Computed values

When Ra4SrO5 (I4/m) is calculated with GGA-PBEsol, the energy of formation is -2.4 eV per atom.
We ran r²SCAN on KTlS (P3m1) and found that its energy of formation is -0.9 eV per atom.
We ran r²SCAN on InGa3Al2Sb6 (Pmm2) and found that its energy of formation is -0.2 eV per atom.
We ran r²SCAN on ZnSc2SSe3 (P1) and found that its energy of formation is -1.5 eV per atom.
We ran GGA-PBEsol on Cs2SnCl4I2 (I4/mmm) and found that its energy of formation is -1.4 eV per atom.
When HfTi2Sn (Pmmm) is calculated with DFT-LDA, the energy of formation is -0.3 eV per atom.
We ran GGA-PBEsol on HfAg5 (P4/mmm) and found that its energy of formation is 0.0 eV per atom.
We ran SevenNet-0 (machine-learned potential) on HfPt5 (Cmmm) and found that its energy of formation is -0.7 eV per atom.
We ran BEEF-vdW on MnRh2 (C2/m) (remark: not the ground state; doubtful: it includes the strain energy of another functional's geometry) and found that its energy of formation is -0.1 eV per atom.
We ran GGA-PBEsol on MnAlSi (I4/mmm) and found that its energy of formation is -0.3 eV per atom.
We ran PBEsol+D3(BJ) on lutetium stannate (C2/m) and found that its energy of formation is -2.5 eV per atom.
We ran r²SCAN on Co2VSi2 (I4/mmm) and found that its energy of formation is -0.3 eV per atom.